compound & system & theory & remark & initial-state O 1s core-level shift (CLS) from the mean O binding energy in the defect-free film [eV] & O 1s binding energy shift without final-state effects, relative to the same atom in the absence of the defect [eV] \\
\hline
melt-quenched amorphous InGaZnO4 (quench rate 270 K/ps) & O atom (bonded to 3 In and 1 Zn; 2.83 Å from the defect) at an O vacancy (charge +2; the missing O was bonded to 2 In and 2 Zn; nearest metals In at 2.4 Å, Zn at 2.4 Å, In at 2.4 Å, Zn at 2.5 Å and Zn at 3.2 Å) & r2SCAN meta-GGA & not checked against measurements; a learned potential made the glass; without the cell's charged background, about 0.2 eV higher per unit of positive charge; with the core hole its sign may differ & 0.47 & 0.04 \\